Simulation summary

* SiO2 (amorphous, surface OH: 4.1 nm⁻²), band of the O-H stretch of hydrogen-bonded OH bonded to Si (one mode per cell) at the reacting site after the step O-H* + SiPh(OMe)3 → O-SiPh(OMe)2* + MeOH, supercell cross-section 1.5 nm²: DFT (PBEsol) (remark: one small patch, and a learned potential made the glass; the product may have lower forms) average bond length for the stretching mode 0.994 Å